Computed values

Task: estimate the r2SCAN meta-GGA result for CaPd2P in Cmcm.
Answer: number of 4d electrons per palladium atom in filled states 9.4, palladium 4d band centre (filled states only, Fermi level at zero) -3.19 eV, number of 3p electrons per phosphorus atom in filled states 3.9 and phosphorus 3p band centre (filled states only, Fermi level at zero) -4.18 eV